DFT results

According to DFT (r2SCAN), an O vacancy with extra H and F, near the a-SiO₂/a-InGaZnO₄ interface (3.3 Å into the a-InGaZnO₄ from interface 1) (remark: one site in one model; includes a wider rearrangement of the stack; a lower structure may be missing; not checked against measurements) has a passivation reaction energy (negative if exothermic) exchanging atoms with H2 molecules and F2 molecules (Fermi level at mid-gap of amorphous InGaZnO4) of -4.51 eV and a passivation reaction energy (negative if exothermic) from HF (Fermi level at mid-gap of amorphous InGaZnO4) of -1.70 eV.
At the DFT (PBEsol) level, interphase-boundary diffusion of N along coincidence-matched Ir(111)/Ta-terminated WC-prototype TaN(0001) (16:13 surface unit cells, twist angle 13.9°, in-plane strain in TaN of 2.7% and 2.7%) (remark: the same calculation in r2SCAN missed its lab check; an idealized interface) shows an energy of the substitutional N above the most stable state of N there of 0.97 eV and an energy of the interstitial N above the most stable state of N there of 0.00 eV.
At the PBEsol on HSE06 geometries level, a silver-on-silicon substitution (Ag_Si) in 3C-SiC (space group F4̄3m, cubic) (3C polytype, charge +1, spin 1, about C3v symmetry, nucleus: C with 4 Si at 1.89 Å, 2.92 Å from the atom with the most spin, mean of 3 alike) shows an isotropic ¹³C hyperfine coupling a of 3.16 MHz, an axial ¹³C hyperfine coupling b (A∥ = a + 2b) of 1.55 MHz and a net spin on the atom (in its Voronoi cell) of 0.027 electrons.
At the PBEsol on rescaled r²SCAN geometries level, an isolated [001] nanowire with a diameter of 0.74 nm, made of Cu₃Al (space group Pmmn, orthorhombic) (with a the shorter of a and b, 16 atoms per period, composition Al₄Cu₁₂) shows a density of states at the Fermi level of 0.370 states/(eV atom).
According to r²SCAN+rVV10, a C atom (in C12H29N3Ta; bonded to 3 H and C; 1.6 Å above the adsorbate-free surface's top heavy atom; one of 2 alike) of reacted Ta(NtBu)(NEt2)3 (split into C12H29N3Ta (on Si) and C4H10N (on Si)) on unpassivated silicon (100) in the p(2×2) tilted-dimer structure (surface coverage 0.42 nm⁻²) (remark: other products may be lower) has a bond length C-H of 1.09 Å and a bond length C-C of 1.52 Å.
At the r²SCAN+rVV10 on rev-vdW-DF2 geometries level, an ordered monolayer of the thiol C12H26S (R-SH → RS* + ½ H2, R = dodecyl) on bare Nb(110) surface (remark: not checked against measurements; a small difference, which magnifies errors) shows a reaction energy per added molecule (on going from 3.72 to 4.34 per nm², negative if favourable) of -4.1 eV and a reaction energy per added molecule (on going from 4.34 to 5.21 per nm², negative if favourable) of -2.6 eV.
According to r²SCAN+rVV10, a free-standing (100) film of 8 cation layers cut from tetragonal (P42/nmc) Hf0.5Zr0.5O2 (indexed on a 3.6 × 3.6 × 5.2 Å cell, Hf and Zr in alternate planes, with 1 × (O replaced by 2 Cl) on each face per 37 Å² cell) (remark: not checked against measurements) has a mean bond length of Cl bound to 1 cation (at the surface) of 2.36 Å, a mean Bader charge of Cl bound to 1 cation (at the surface) of -0.64 e, a mean bond length of Cl bound to 2 cations (at the surface) of 2.73 Å, a mean Bader charge of Cl bound to 2 cations (at the surface) of -0.70 e, a mean bond length of O bound to 3 cations (at the surface) of 2.08 Å and a mean Bader charge of O bound to 3 cations (at the surface) of -1.29 e.
At the HSE06 at r²SCAN's lattice level, a defect pair of an oxygen-on-arsenic substitution and a silicon-on-arsenic substitution (O_As–Si_As) in zinc-blende GaAs (charge 0, Cs symmetry, local vibrational mode: the highest of 6) shows a harmonic wavenumber (64-site cell, one k-point) of 421 cm-1.
At the LAK on r²SCAN geometries level, an O atom (bonded to 1 In and 2 Ga; 2.40 Å from the defect) at an O vacancy holding one H (charge -1; as H on metal; the missing O was bonded to 1 In and 3 Ga; nearest metals Ga at 1.7 Å, Ga at 1.9 Å, Ga at 2.2 Å, In at 2.5 Å and Ga at 3.4 Å) in amorphous indium-gallium oxide (1:2 In:Ga) (remark: such values missed their lab check; a learned potential made the glass; it may ionize in a larger cell; metals trap two of the electrons, and in HSE06 such forms are almost never as stable as charge +1) shows a quadrupole coupling C_Q of ¹⁷O of 4.94 MHz.
According to ωB97X-D3(BJ), the transition state of the gas-phase protolysis Ir(CH2CHCHCH2)Cp + HCl → Ir(CH2CHCHCH2)Cl + CpH (singlet PES) has a magnitude of the imaginary frequency of 282 cm-1 and a total Hirshfeld charge on the first reactant's atoms of -0.02 e.
At the RPBE//r²SCAN+rVV10 level, the reaction N-AlH2(NMe3)* + NH3 → N-AlH(NH2)(NMe3)* + H2 (co-reactant's ligand exchange; following N-H* + AlH3(NMe3) → N-AlH2(NMe3)* + H2; the grafted Al is bonded to one N and two NH2 of the surface) on AlN(10-10), with one NH2 on each top Al and one H on each top N (0.93 nm² cell) (remark: r2SCAN+rVV10 missed its lab check on barriers) shows an activation barrier (from the adsorbed state) of 0.44 eV, a transition-state energy (relative to the separated reactants) of 0.54 eV, a reverse barrier (from the adsorbed products) of 0.99 eV and an overall barrier (largest rise from any state to a later one, desorption included) of 0.62 eV.
According to DFT (PBEsol), a perovskite cell of 8 CaTiO₃ units with 6 of its calcium atoms replaced by lead (one SQS supercell at zero stress, Pmm2 symmetry, a_pc ≤ b_pc ≤ c_pc) (remark: the same calculation in PBEsol on the r2SCAN+rVV10 structure missed its lab check; functionals give different forms of the perovskite cell) has an optical permittivity along a of 6.51, an optical permittivity along b of 6.46 and an optical permittivity along c of 5.95.
At the PBE0-D3(BJ)//ωB97X-D3(BJ) level, the gas-phase insertion Pt(CH3)2(cod) + SiHCl → Pt(SiHClCH3)(CH3)(cod) (cod: 1,5-cyclooctadiene) (remark: the same calculation in ωB97M-V missed its lab check on transition metals' reaction enthalpies) shows a reaction enthalpy at 298 K of -316.7 kJ/mol.
According to RPBE//rev-vdW-DF2, H₂ on δ-Ni₂Si(100) in the b < a < c setting, Ni-terminated, precovered with PF₃ (2.9 nm⁻²) (A = 1.05 nm²) (remark: the same calculation in rev-vdW-DF2 missed its lab check on clean surfaces) has an adsorption energy (negative if bound) of -0.30 eV and a change in adsorption energy from the clean surface (positive if weaker) of 0.08 eV.
According to HSE06 ΔSCF, an O atom (bonded to 4 Hf at 2.11 to 2.59 Å; 4.5 Å from the defect's centre; 3.4 Å into the amorphous HfO2 from the other interface) at an O vacancy (charge +1; spin moment 1 μB; 4.1 Å into the amorphous HfO2 from the interface) in a stack of amorphous HfO₂ on an amorphous Al₂O₃ substrate (remark: atoms' shifts narrowly missed their lab check; one small model of the interface; the mean of any spin-split line; includes a wider rearrangement of the stack) has a core-level O 1s binding-energy shift (relative to the same atom without the defect) of 0.23 eV.
At the harmonic transition-state theory on r²SCAN+rVV10//rev-vdW-DF2 level, HCOOH* dissociation into HCO* and OH* on O-precovered Ru(0001) (9.8 O/nm²) (A = 1.02 nm²) (remark: the same calculation in rev-vdW-DF2 missed its lab check on clean surfaces' barriers; the barrier may be too high, as the path starts above the reactants' lowest state; the layer rearranges into a higher form than its reference, and a lower one may exist) shows a log10 of the forward rate constant in s⁻¹ (200 °C) of 2.9, a log10 of the forward rate constant in s⁻¹ (300 °C) of 4.5, a log10 of the forward rate constant in s⁻¹ (400 °C) of 5.6 and a log10 of the backward rate constant in s⁻¹ (300 °C, per site at unit coverages) of 8.6.
According to DFT (LDA), zinc blende BeO with Zn on 25% of the cation sites (stress-free, one quasi-random Be36Zn12O48 cell) (remark: not checked against measurements) has an energy relative to the wurtzite phase of 12.2 meV per formula unit.
According to DFT (r2SCAN), a Zn atom (bonded to 5 O at 1.99 to 2.16 Å) in amorphous indium-zinc oxide (1:5 In:Zn) (pristine structure from quench run 5) (remark: such values missed their lab check; a learned potential made the glass; the sign means little, as η is near 1) has a quadrupole coupling C_Q of ⁶⁷Zn of 11.3 MHz and a field-gradient asymmetry η of 0.98.
At the harmonic transition-state theory on optB88-vdW//rev-vdW-DF2 level, Al(CH₃)₃(ads) → Al(CH₃)₂(ads) + CH₃(ads) on Al₃Ti(110) (Al termination, Al precoverage 17.1 nm⁻²) (A = 1.4 nm²) (remark: the same calculation in rev-vdW-DF2 missed its lab check on clean surfaces' barriers; the surface itself rearranges) shows a log10 of the forward rate constant in s⁻¹ (200 °C) of 12.0, a log10 of the forward rate constant in s⁻¹ (300 °C) of 12.2, a log10 of the forward rate constant in s⁻¹ (400 °C) of 12.4, a log10 of the backward rate constant in s⁻¹ (300 °C, per site at unit coverages) of 11.5 and a log10 of the reaction probability per collision from the gas (300 °C) of 0.0.
At the HSE06 at r²SCAN's lattice level, a defect pair of a sodium-on-zinc substitution and a sulfur-on-oxygen substitution (Na_Zn–S_O) in B4 ZnO (charge +3, C1 but nearly Cs symmetry, local vibrational mode: the highest of 6 found about its light atoms) (remark: its lab check passed, but had no case like this; further local modes may be missing) shows a harmonic wavenumber of 828 cm-1.
At the r²SCAN+rVV10 level, a top Cu atom (originally bonded to 3 Cl) carrying 1 acnac (the surface has 1 Cl fewer; acnac = 4-iminopent-2-en-2-olate) on CuCl surface with (110) orientation (cell area 1.60 nm²) (remark: the whole slab distorted, so it may not be the real surface) shows a Bader charge of the Cu atom of 0.66 e, a total Bader charge of the ligands of -0.57 e, an outward displacement of the Cu atom of -0.02 Å, a length of the Cu atom's shortest bond to the surface of 2.25 Å and a number of the Cu atom's remaining bonds to the surface of 2.
At the DFT (r2SCAN) level, Ga at the Σ3 (112)[1-10] symmetric tilt grain boundary in bcc Mo (one solute atom per 0.73 nm²) (remark: only its sign was checked against measurements) shows a Rice-Wang change in the work of separation per solute atom (negative if embrittling) (solute at its most stable site on either fracture surface) of -1.22 eV and a change in the work of separation per area (solute at its most stable site on either fracture surface) of -0.27 J/m².
According to r²SCAN molecular dynamics, the recoil ejection of O from the surface of O/Ge(100) at a coverage of 3.1 nm⁻² (substrate initially bare with p(2×2) buckled dimers) (oxygen at a depth of 0.13 Å from the slab's highest atom, attached through 2 O–Ge bonds, recoiling perpendicularly outward, 0 K, 1.28 nm² cell) (remark: this method missed its lab check on differences between elements' cohesive energies; from the kinematics of one elastic head-on hit from behind, so not a sputtering threshold) has a minimum He ion energy to give the threshold recoil of 12.1 eV, a minimum Ne ion energy to give the threshold recoil of 7.86 eV, a minimum Ar ion energy to give the threshold recoil of 9.50 eV, a minimum Kr ion energy to give the threshold recoil of 14.4 eV, a minimum Xe ion energy to give the threshold recoil of 20.0 eV and a minimum electron energy to give the threshold recoil of 53.7 keV.
According to HSE06 on r²SCAN geometries, an O atom (bonded to 1 In, 1 Ga and 1 Zn; to 2 In, 1 Ga and 1 Zn without the defect; 3.60 Å from the defect) at an O vacancy holding one H (charge +1; as H on metal; the missing O was bonded to 2 In and 1 Ga; nearest metals Ga at 2.0 Å, In at 2.3 Å, In at 2.7 Å, Zn at 3.7 Å and Ga at 3.8 Å) in amorphous In-Ga-Zn oxide (In:Ga:Zn = 10:1:1) (remark: such values missed their lab check; a learned potential made the glass) has a quadrupole coupling C_Q of ¹⁷O of 5.09 MHz.